Simulation summary

## oxygen vacancy near the a-Al2O3/a-SiO2 interface, 0.1 Å into the amorphous SiO2 from interface 2, at a site bonded to 1 Al + 1 Si
r2SCAN meta-GGA results
remark: one site in one model; a metastable level in HSE06; includes a wider rearrangement of the stack; not converged with the cell's size; the same calculation in HSE06 missed its lab check
defect level (+1/0) above E_V of a-Al2O3: 0.69 eV